Computed values

BaNi2Ge (space group P63/mmc), Sn substituting for Ge, 1 in 8 by r²SCAN+SOC → density of states within about 0.4 eV of the Fermi level 0.675 states/eV per atom
ordered Ge0.125Si0.875 (space group No. 121), P atom occupying a Si lattice site (P_{Si}) (site 2 of 3), 1/28 substitution by r2SCAN → calculated widest gap near the Fermi level 0.629 eV, calculated gap between filled and empty levels 0.000 eV
BV (space group No. 62) by SCAN+rVV10 (remark: doubtful: the cell isn't fully relaxed) → density of states within about 0.4 eV of the Fermi level 0.274 states/eV per atom
GeS2O8 (space group C2/m), neutral Li interstitial, 33-atom cell, from the pure elements by SevenNet-l3i5+D3(BJ) (machine-learned potential) → defect formation energy -3.32 eV
Al2As2InSb (space group No. 6), Sn atom occupying an In lattice site (Sn_{In}) (next to 3 As and 1 Sb), 1/4 substitution by HSE06 → calculated widest gap near the Fermi level 0.475 eV, calculated gap between filled and empty levels 0.000 eV
InLa3NiS7 (space group No. 173), Sb atom occupying a S lattice site (Sb_{S}) (site 1 of 3), 1/14 substitution by PBEsol (remark: not the ground state) → net spin moment of the cell 3 μB, largest spin moment on one atom 1.116 μB
Li2O4SiSr (space group No. 121), neutral O self-interstitial (O_{i}), 32 atoms per supercell, pure elements as reference by PBEsol → defect formation energy 1.49 eV
AsBa2 (space group No. 139) by PBEsol → energy of formation -0.89 eV per atom